r²SCAN+rVV10 predicts that the (001) surface plane of CuAu-type InGaP2 has a surface energy γ of 1.15 J/m².
r²SCAN+rVV10 gives the (101) surface plane of Hg2 Pm1 Te1 (space group Cmcm) a surface energy γ of 0.72 J/m².
DFT-r2SCAN gives the (100) surface plane of O12 Sr3 Ta4 (space group Im-3m) a surface energy γ of 1.25 J/m².
DFT-r2SCAN predicts that the (001) surface of YRhGe2 (space group Immm) has a surface energy γ of 1.30 J/m².
r²SCAN+rVV10 gives the (11-21) surface of Cd5Se4S (space group P3m1) a surface energy γ of 0.51 J/m².
DFT-r2SCAN predicts that the (101) surface of Mg2ZnTe3 (space group Cc) has a surface energy γ of 0.36 J/m².
DFT-r2SCAN predicts that the (01-18) surface plane of N4 Ti1 Zr3 (space group R-3m) has a surface energy γ of 1.51 J/m².
r²SCAN+rVV10 predicts that the (30-1) surface plane of I3 O1 Sc2 (space group C2/m) has a surface energy γ of 0.13 J/m².
DFT-r2SCAN predicts that the (121) surface plane of Ge2 La1 Ni5 (space group Immm) (spin-restricted) has a surface energy γ of 1.36 J/m².
DFT-r2SCAN gives the (001) surface plane of Co1 Mn2 (space group Cmcm) a surface energy γ of 1.99 J/m².
DFT-r2SCAN predicts that the (001) surface plane of Ge2 Lu1 Mn1 (space group Cmmm) has a surface energy γ of 1.13 J/m².
r²SCAN+rVV10 gives the (221) surface plane of double perovskite Cs2NaBiBr6 a surface energy γ of 0.29 J/m².
r²SCAN+rVV10 gives the (110) surface plane of CsCl-type TbBi a surface energy γ of 0.67 J/m².
DFT-r2SCAN gives the (100) surface plane of B6 Co21 Mn2 (space group Fm-3m) a surface energy γ of 2.53 J/m².
DFT-r2SCAN gives the (01-18) surface plane of C3 N1 Ti4 (space group R-3m) a surface energy γ of 1.66 J/m².
DFT-r2SCAN predicts that the (105) surface of ErMn2Si2 (space group I4/mmm) has a surface energy γ of 1.84 J/m².